Calculations on a Si vacancy near the interface of SiO2 on Si0.75Ge0.25(001) strained to Si (8.9 Å into the Si0.75Ge0.25 from interface 2, at a site bonded to 1 Ge + 3 Si, Fermi level at the VBM of Si0.75Ge0.25, against Si) with HISS (remark: one site in one model; not checked against measurements) yield a formation energy of the defect with charge q = +2 of 4.42 eV and a formation energy of the defect with charge q = 0 of 4.36 eV.
Calculations on a free-standing (-201) film of 6 cation layers cut from β (C2/m) Ga2O3 (indexed on a 12.2 × 3.0 × 5.8 Å cell, 2×1 cell, with 4 HF taken up on each face per 45 Å² cell) with LDA on r2SCAN+rVV10 geometries (remark: not checked against measurements) yield a surface energy σ (mean of both faces, relative to the crystal and free HF at 0 K) of -1.1 J m⁻², an energy relative to the bulk β (C2/m) phase and free HF at 0 K of -263.9 meV per cation and a reaction energy per HF taken up by the bare film (negative if exothermic) of -1.544 eV.
Calculations on the reaction Ru(EtCp)2 → C14H17Ru* + H* (by C-H scission, with the H going to the surface's N; Ru(EtCp)2 = bis(ethylcyclopentadienyl)ruthenium) on clean (100) surface of TiN (A = 1.16 nm² per cell) with rev-vdW-DF2//r2SCAN+rVV10 (remark: r2SCAN+rVV10 missed its lab check on barriers; crowded by its periodic images; its electronic state is in doubt) yield a transition-state energy relative to the adsorbed state of 1.03 eV.
With DFT (r2SCAN), we obtain for an O atom (bonded to 2 Ga and 1 Zn; 2.92 Å from the defect) at interstitial H (charge +1; as a hydroxyl; nearest metals In at 2.6 Å, Ga at 2.6 Å, In at 2.7 Å, Ga at 2.7 Å and Ga at 3.0 Å) in amorphous oxide with a metal composition of In:Ga:Zn = 2:2:1 (remark: such values missed their lab check; a learned potential made the glass) a nuclear quadrupole coupling constant C_Q of ¹⁷O of 5.99 MHz and a η (EFG) of 0.42.
With PBE0-D3(BJ) on r2SCAN+rVV10 geometries, we obtain for the reaction Si-O + HCl → Si-Cl + H-O of one molecule with one Si-O bond in amorphous fluorinated silicon oxide (SiOF) with 7 at.% fluorine (simulation cell Si36F8O68) (average of 3 typical bonds) (remark: barely checked against measurements; the glass is a bond-switching model; probably about 0.2 eV too low, to judge by coupled cluster on molecules; at some sites the attacked bond doesn't fully break) a barrier height ΔE‡ relative to the infinitely separated molecule and glass of 1.72 eV and an E_TS − E(lowest state of the molecule beside the bond) of 1.64 eV.
Calculations on interstitial N at the Σ3 (111)[1-10] symmetric tilt grain boundary in fluorite NiSi2 (Γ = 1/0.88 atoms/nm²) with DFT (r2SCAN) (remark: not checked against measurements) yield a ΔW_sep per solute atom (Rice-Wang), as-cleaved solute site, negative for embrittlement of 0.24 eV, a Δ(2γ_int), solute left at its as-cleaved site of 0.04 J m⁻² and a free-surface segregation energy from an interstitial site in bulk NiSi2 (negative if bound), solute left where the cleavage finds it of -0.57 eV.
Calculations on the gas-phase dissociation Ni(CO)3(SMe2)⁺ → Ni(CO)3 + Me2S⁺ with ωB97M-V//ωB97X-D3(BJ) (remark: not checked against measurements; the double hybrid and the other functionals disagree) yield an E_diss at 0 K of 2.50 eV.
With B2GP-PLYP-D3(BJ)//ωB97X-D3(BJ), we obtain for gaseous RuH2(PF3)4 (name: dihydridotetrakis(trifluorophosphine)ruthenium) (remark: not checked against measurements; an electronic state is unsure) a vertical ionisation energy (VIE) of 10.71 eV.
Calculations on the etch step (*O)SiF3 + HF(g) → *OH + SiF4(g) (HF breaking the last Si-O back bond; once the site has reacted with 1 HF) on OH-covered SiO2 (0001) surface (α-quartz model) with 9.7 silanediol-type hydroxyls per nm², counted as OH (surface area of 1.44 nm² per cell) with ωB97M-V//r2SCAN+rVV10 with a CCSD(T) cluster correction (remark: not checked against measurements) yield a reactant adsorption energy before reaction (negative means binding) of -0.44 eV, a ΔE (separated reactants → separated products) of -0.23 eV, a reaction energy before product desorption, relative to the separated reactants of -0.54 eV and an energy of the desorbed gaseous product relative to its adsorbed state of 0.32 eV.
With DFT (r2SCAN), we obtain for Sc at the Σ5 (310)[001] symmetric tilt grain boundary in fcc Cu (substituting on the most open Cu site, one solute atom per 0.81 nm²) (remark: this method missed its lab check) a segregation energy relative to a substitutional site in bulk Cu (negative = favorable segregation) of -1.44 eV.
With optB86b-vdW, we obtain for untwisted double-layer MoS2 with staggered AbA BcB stacking order (in-plane lattice strained +4% along both axes, site letters run upward, cations lowercase and anions uppercase) (remark: not checked against measurements) an E_VBM − E_vac (top side) of -5.499 eV and an E_CBM w.r.t. the vacuum above the top surface of -5.037 eV.
With r2SCAN+rVV10, we obtain for a polar Pca2_1 Hf0.5Zr0.5O2(001) slab between the (110) faces of two molybdenum electrodes shorted together (8 cation planes thick, ordered alloy, bcc Mo strained to fit the film, abrupt single-domain model, polarization counted from cubic fluorite, polarized from bottom to top, with one O vacancy between cation planes 1 and 2 from the bottom, on a site that is fourfold in the bulk, one per 79 Å², neutral cell, planes counted from the interface that the polarization points away from) (remark: not checked against measurements; the defect is spread over several sites) a mean net Bader charge on the cations of cation layer 1 of 2.38 e, a mean net Bader charge on the cations of cation layer 2 of 2.65 e, a mean net Bader charge on the cations of cation layer 3 of 2.67 e, a mean net Bader charge on the cations of cation layer 4 of 2.67 e, a mean net Bader charge on the cations of cation layer 5 of 2.67 e and a mean net Bader charge on the cations of cation layer 6 of 2.67 e.
Calculations on an In atom (bonded to 6 O; to 5 O without the defect; 3.04 Å from the defect) at interstitial H (charge -1; as H on metal; nearest metals In at 1.8 Å, Ga at 1.9 Å, In at 2.8 Å, In at 3.0 Å and In at 3.2 Å) in amorphous oxide with a metal composition of In:Ga:Zn = 3:1:1 with DFT (r2SCAN) (remark: such values missed their lab check, which had only other elements; a learned potential made the glass; usually not the lowest form at this charge) yield a ¹¹⁵In quadrupolar coupling constant C_Q of 219 MHz and a η (EFG) of 0.60.
Calculations on CO adsorbed on Al-terminated Al3Ta(110) with r2SCAN+rVV10//rev-vdW-DF2 (remark: the same calculation in rev-vdW-DF2 missed its lab check) yield an adsorption energy E_ads (negative = bound) of -0.94 eV and a ΔE_f (vs. CH4(g), H2O(g), H2(g)) of 2.13 eV.
Calculations on an O atom (bonded to 2 In and 1 Ga; 3.77 Å from the defect) at an O vacancy (charge +2; the missing O was bonded to 2 In and 1 Ga; nearest metals In at 2.1 Å, In at 2.4 Å, Ga at 2.6 Å, Ga at 3.6 Å and In at 3.7 Å) in indium gallium oxide (amorphous, 1 In per 1 Ga) with LAK on r2SCAN geometries (remark: such values missed their lab check; a learned potential made the glass; includes a lasting rearrangement of the glass) yield a nuclear quadrupole coupling constant C_Q of ¹⁷O of 5.31 MHz.
With scalar-relativistic ωB97M-V, we obtain for the isolated neutral He–N diatomic system (lowest unrestricted SCF solution located) (remark: unlike r2SCAN's) a twice the total spin projection (2S_z) at 1.3 Å of 1.
With r2SCAN+rVV10, we obtain for t-phase Hf0.5Zr0.5O2 (space group P42/nmc) with 6.25 cation% Ce (epitaxially strained to the (001) plane of the polar phase at 0% biaxial strain, in its own lowest-energy orientation, single Hf15Zr15Ce2O64 SQS) a Q_Bader(Ce), mean of 2.42 e, a Q_Bader(Hf), mean of 2.73 e, a Q_Bader(Zr), mean of 2.69 e and a Q_Bader(O), mean of -1.35 e.
Calculations on the etch reaction InF3(s) + 2 HCOOH(g) → InF(HCOO)2(g) + 2 HF(g) of bulk crystalline InF3 (space group R-3c) with r2SCAN+rVV10 yield a total reaction energy per atom removed of 2.54 eV.
With RPBE on r2SCAN geometries, we obtain for a Pt interstitial (Pt_i) in cubic cobalt disilicide (space group No. 225) (remark: not checked against measurements; it pushes an atom of Co off its site) an E_sol(Pt) vs. bulk Pt of -0.46 eV.
With PBEsol with a finer k-mesh on r2SCAN+rVV10 geometries, we obtain for a shorted metal/Al0.67Sc0.33N/metal structure ((0001)-oriented wurtzite film, Ru(0001) electrodes) (8 cation layers thick, ordered alloy with zigzag minority-cation chains, hcp Ru strained to match the film, single domain, abrupt interfaces) (remark: the same calculation in HSE06 missed its lab check) an electron Schottky barrier height with polarization pointing away from the interface of 1.17 eV, an electron barrier Φ_e at the interface with positive bound polarization charge of 1.44 eV, a hole barrier height for polarization directed away from the interface of 1.68 eV and a hole injection barrier at the electrode to which the polarization points of 1.42 eV.
Calculations on the isolated neutral O–Xe diatomic system (lowest state found, impact parameter b = 0, vs. E_cm) with scalar-relativistic PBE0 (remark: not checked against measurements) yield a r_min(E = 1 eV) of 1.689 angstrom, a r_min(E = 3 eV) of 1.546 angstrom, a r_min(E = 10 eV) of 1.360 angstrom, a r_min(E = 30 eV) of 1.168 angstrom, a r_min(E = 100 eV) of 0.936 angstrom and a r_min(E = 300 eV) of 0.701 angstrom.
With ωB97M-V//ωB97X-D3(BJ), we obtain for the gas-phase dissociative electron attachment e⁻ + AsH2(SiMe3) → AsH(SiMe3) + H⁻ (remark: not checked against measurements) a 0 K thermochemical limit for the reaction of 2.34 eV.
With ωB97M-V/SMD//B3LYP-D4, we obtain for the first transition state in the aqueous cleavage of the Si-N bond of Si(NH2)2F-NH2 (a cluster model of silicon nitride) by acid hydrolysis with H3O⁺ (3 further explicit waters, etchant at 1 mol/L, associative path; at this point: Si-O forms) a Wiberg bond order between the central Si and the leaving N of 0.83, an IAO partial charge of the central Si of 1.90 e, a q_IAO(leaving N) of -1.02 e and a Si-O Wiberg bond order (forming bond) of 0.05.
With PBEsol + Landauer transport, we obtain for the Σ43 (335)[1-10] symmetric tilt grain boundary in fcc Ir (remark: the same calculation in r2SCAN missed its lab check) an AR of 0.591 fΩ m², an average probability of electron reflection of 53.9 % and an area-normalized Landauer conductance of 0.9124 ×10¹⁵ S/m².